At the r2SCAN+rVV10 level, HfIn2SiTe (P4/nmm) shows a magnetization M of 0.0 μB/atom.
At the r2SCAN meta-GGA level, hexagonal WSc₂C₂N (P6₃/mmc) shows a magnetization M of 0.0 μB/atom.
According to r2SCAN+rVV10, CaMg2Bi2 (P63/mmc) has a magnetization M of 0.0 μB/atom.
At the rev-vdW-DF2 level, trigonal PbGe₂Br₃Cl₃ (P31m) shows a magnetization M of 0.0 μB/atom.
At the r2SCAN+rVV10 level, monoclinic TlNa₂BS₃ (Cm) shows a magnetization M of 0.0 μB/atom.
At the HSE06 hybrid DFT level, cubic BiLuRa₂O₆ (Fm3̄m) shows a magnetization M of 0.0 μB/atom.
According to r2SCAN meta-GGA, Sr3GeN (Pm-3m) has a magnetization M of 0.1 μB/atom.
At the HSE06 hybrid DFT level, rock-salt BaTe (Fm3̄m) shows a magnetization M of 0.0 μB/atom.
According to r2SCAN meta-GGA, rhombohedral Ni₂Mg₂LiSb₂ (R3m) has a magnetization M of 0.0 μB/atom.
According to r2SCAN meta-GGA, cubic In₂NiLi (Fm3̄m) has a magnetization M of 0.0 μB/atom.
According to rev-vdW-DF2, orthorhombic CuKO (Cmcm) has a magnetization M of 0.0 μB/atom.
At the r2SCAN meta-GGA level, orthorhombic Ba₂Si₂HF (Amm2) shows a magnetization M of 0.0 μB/atom.
At the r2SCAN meta-GGA level, NaCa2IO6 (R-3) shows a magnetization M of 0.0 μB/atom.
At the r2SCAN meta-GGA level, tetragonal ThInTe (P4/nmm) shows a magnetization M of 0.0 μB/atom.
At the DFT-LDA level, PdAu2Cd (P4/mmm) shows a magnetization M of 0.0 μB/atom.
According to r2SCAN meta-GGA, Sr3Lu(PO4)3 (R3c) has a magnetization M of 0.0 μB/atom.
At the r2SCAN meta-GGA level, Na3AgO (Pm-3m) shows a magnetization M of 0.0 μB/atom.
In experiments on AlNi3 (Pm-3m), the saturation moment per atom is 0.0575 μB (L12). According to r2SCAN meta-GGA, gamma′-AlNi₃ (Pm3̄m) has a magnetization M of 0.2 μB/atom.
At the r2SCAN meta-GGA level, CuPt3O4 (Pmmm) shows a magnetization M of 0.1 μB/atom.
At the r2SCAN meta-GGA level, monoclinic YBa₂Ag₅S₆ (C2/m) shows a magnetization M of 0.0 μB/atom.
At the r2SCAN+rVV10 level, rhombohedral InZnAsTe (R3m) shows a magnetization M of 0.0 μB/atom.
At the r2SCAN meta-GGA level, cubic Pt₆IrMg (Fm3̄m) shows a magnetization M of 0.0 μB/atom.
At the r2SCAN meta-GGA level, KB2F7 (C2) shows a magnetization M of 0.0 μB/atom.
According to r2SCAN meta-GGA, monoclinic ScCa₂SbO₆ (P2₁/c) has a magnetization M of 0.0 μB/atom.